Simulation summary

## pre-reaction complex of the gas-phase protolysis WCl4F + HF → WCl3F2 + HCl, spin-1/2 state
ωB97X-D3(BJ) results
distance between the H and Cl atoms that become bonded in the reaction: 2.37 Å
H-Cl MBO (bond formed on reaction): 0.06

## pre-reaction complex of the gas-phase protolysis Sn(CH3O)Cl3 + CH3OH → Sn(CH3O)2Cl2 + HCl, singlet state
ωB97X-D3(BJ) results
distance between the H and Cl atoms that become bonded in the reaction: 3.53 Å
H-Cl MBO (bond formed on reaction): 0.00

## reactant complex of the gas-phase protolysis ScCp2Cl + CH3CH2OH → Sc(CH3CH2O)Cp2 + HCl, singlet state
ωB97X-D3(BJ) results
distance between the H and Cl atoms that become bonded in the reaction: 2.34 Å
H-Cl MBO (bond formed on reaction): 0.07

## the reactant complex of the gas-phase protolysis Sn(OH)Cl + H2O → Sn(OH)2 + HCl, singlet
ωB97X-D3(BJ) results
distance between the H and Cl atoms that become bonded in the reaction: 2.78 Å
H-Cl MBO (bond formed on reaction): 0.03

## saddle point for the gas-phase MoH3Cl + H2 → MoH4 + HCl protonolysis reaction, on the triplet surface
ωB97X-D3(BJ) results
forming H–Cl bond length: 1.29 Å
BO_Mayer(H–Cl) of the forming bond: 0.92

## pre-reaction complex of the gas-phase protolysis YCl3 + HI → YCl2I + HCl, singlet state
ωB97X-D3(BJ) results
distance between the H and Cl atoms that become bonded in the reaction: 3.11 Å
H-Cl MBO (bond formed on reaction): 0.00